Simulation summary

compound & symmetry & functional & hole eff. mass (directional harmonic avg.) [m_0] \\
\hline
Cs3NaTe4 & Immm & DFT-r2SCAN & 1.033 \\
AlGaTe2 & Cm & TASK & 0.409 \\